Q: What does r²SCAN give for a Ga atom (bonded to 4 O; 3.54 Å from the defect) at interstitial H (charge -1; as a hydroxyl; nearest metals Ga at 2.4 Å, Ga at 2.6 Å, Ga at 2.6 Å, Zn at 2.7 Å and Zn at 2.8 Å) in amorphous phase of In-Ga-Zn-O with 1:1:4 cation stoichiometry (remark: such values missed their lab check; a learned potential made the glass; it may ionize in a larger cell; metals trap two of the electrons, and in HSE06 such forms are almost never as stable as charge +1; includes a lasting rearrangement of the glass; the sign means little, as η is near 1)?
A: The quadrupole coupling C_Q of ⁷¹Ga is 10.0 MHz and the field-gradient asymmetry η is 0.94.

Q: What does r²SCAN ΔSCF on HSE06 geometries give for a Si atom (bonded to 1 H at 1.51 Å and 3 Si at 2.35 Å; bonded to the added H; 5.0 Å into the Si from the interface) at a Si vacancy with added 3 H (charge -1; 3.3 Å into the Si from the interface) in a stack of Si(001)–SiO$_{2}$ interface model 3 (remark: atoms' shifts narrowly missed their lab check; one small model of the interface; the frozen core made Si's shifts 12% too large in test molecules)?
A: The core-level Si 2p binding-energy shift (relative to the mean line inside the Si without the defect) is -0.48 eV.

Task: estimate the r²SCAN result for a complex of a Ta-on-Hf substitution and a Ba-on-Hf substitution ($\mathrm{Ta_{Hf}}$–$\mathrm{Ba_{Hf}}$) in monoclinic hafnium(IV) oxide (charge -1, atom: Ba with 7 O at 2.36 to 2.59 Å, part of the defect).
Answer: Bader charge of Ba (ground state) 1.57 e

Q: What does LAK on r²SCAN geometries give for SiGe (F-43m) with 6.25% of the Ge atoms replaced by Zn (1.5×10²¹ cm⁻³) (ordered alloy, periodic array of neutral dopants, at the undoped r2SCAN lattice, no spin-orbit coupling) (remark: the same calculation in HSE06 missed its lab check)?
A: The computed change in the band gap on doping (between the host-like band edges) is -0.229 eV.